Calculated properties

| Formula | Space group | Functional | Remark | Highest-frequency Γ mode without LO–TO splitting [cm^-1] |
|---|---|---|---|---|
| ScGaAlN3 | P63mc, hexagonal | r2SCAN | without LO-TO splitting | 790 |